Simulation summary

Formula	Space group	System	Functional	Remark	Result
VTiAgO5	C2/c, #15	free holes	r2SCAN+SOC	The undoped crystal's own electrons and holes change the coefficient by 10 μV/K or more up to 10¹⁸ per cm³ at 900 K, and the second set's often at heavier doping and lower temperature too. Those values hang on the gap, and on giving electrons and holes the same relaxation time. r2SCAN usually makes a gap too narrow. HSE06 gives these bands a gap of 2.74 eV; The holes are so heavy that they may hop rather than move in bands, which the calculation assumes	absolute Seebeck coefficient S(T = 300 K) at doping level N = 1e+18 cm⁻³ 772 μV K⁻¹; absolute Seebeck coefficient S(T = 300 K) at doping level N = 1e+19 cm⁻³ 574 μV K⁻¹; absolute Seebeck coefficient S(T = 300 K) at doping level N = 1e+20 cm⁻³ 375 μV K⁻¹; absolute Seebeck coefficient S(T = 300 K) at doping level N = 1e+21 cm⁻³ 172 μV K⁻¹
O1-CoO2	P-3m1	at 600 K	r2SCAN+U+rVV10	-	phonon frequency below which 50% of the heat is carried for a grain size of 100 nm 188 cm-1; phonon frequency below which 90% of the heat is carried for a grain size of 100 nm 452 cm-1
SrMo2O16P4	P2_1/c, #14	at 300 kelvin	r2SCAN+U	-	frequency ω at which the normalized cumulative κ_L reaches 50% 58 cm-1; frequency ω at which the normalized cumulative κ_L reaches 90% 196 cm-1
VMo3Se8	P-6m2	at 300 K	r2SCAN+rVV10	-	percentage ratio of third-order to harmonic forces under classical thermal sampling 13; Γ_4ph as a percentage of Γ_total for heat-carrying phonons 2; percentage contribution of tunneling to thermal conductivity 0.00
ordered AlSb0.5P0.5	I-42d, #122	at 600 kelvin	r2SCAN+rVV10	-	lattice contribution to the thermal conductivity parallel to a 14 W/(m K); lattice thermal conductivity κ_l in the b direction 14 W/(m K); c-axis phonon thermal conductivity k_ph 13 W/(m K)
Al2CaSe2S2	Cccm, #66	-	r2SCAN	-	Δa/a_0 in percent at a ΔV/V_0 of 1% 0.16; relative change in lattice constant b (%) for a volume expansion of 1% 0.42; percent change in lattice parameter c per 1% change in volume 0.42
Ba2Sr2As2O	I4/mmm	-	r2SCAN+rVV10	-	rms thermal displacement of O atoms parallel to c at 298 K 0.160 Å; u_rms of O perpendicular to c at 298 K 0.081 Å
MoS2	P63/mmc	-	r2SCAN+rVV10 and r2SCAN	-	wavenumber of the most intense infrared band 385 cm-1; band strength A of the most intense IR absorption 37.7 km/mol; total IR intensity 39.8 km/mol; highest infrared-active longitudinal optical mode frequency 472 cm-1
SnAlCuSe4	I-4, #82	-	HSE06	-	ε_inf 7.25; refractive index 2.69; birefringence magnitude 0.063; sub-bandgap reflectance 0.210; electronic contribution to the polarizability 27.7 Å³ per formula unit
SrPtIn	Pnma	-	r2SCAN	-	u_rms(Sr) along a at 298 K 0.101 Å; root mean square displacement (RMSD) of Sr along the crystallographic b axis at 298 K 0.102 Å; rms thermal displacement of Sr atoms parallel to c at 298 K 0.098 Å; u_rms(Pt) along a at 298 K 0.098 Å; root mean square displacement (RMSD) of Pt along the crystallographic b axis at 298 K 0.098 Å; rms thermal displacement of Pt atoms parallel to c at 298 K 0.101 Å
inverse spinel magnesium orthostannate	Imma, #74	free holes	r2SCAN+SOC	-	maximum PF/τ at 300 K 39 ×10¹⁰ W/(m K² s); maximum PF/τ at 600 K 50 ×10¹⁰ W/(m K² s); maximum PF/τ at 900 K 52 ×10¹⁰ W/(m K² s)
NbVO5	P4/nmm	electrons	r2SCAN+SOC	-	absolute Seebeck coefficient S(T = 300 K) at doping level N = 1e+18 cm⁻³ -588 μV K⁻¹; absolute Seebeck coefficient S(T = 300 K) at doping level N = 1e+19 cm⁻³ -391 μV K⁻¹; absolute Seebeck coefficient S(T = 300 K) at doping level N = 1e+20 cm⁻³ -202 μV K⁻¹; absolute Seebeck coefficient S(T = 300 K) at doping level N = 1e+21 cm⁻³ -49 μV K⁻¹